Simulation summary

formula  space group  functional  remark  energy of mixing from Ga2AlSb3 and In2AlSb3 in the Cm structure [meV/atom]
In3GaAl2Sb6  Cm  r2SCAN+SOC  doubtful: it includes the strain energy of another functional's geometry  0.046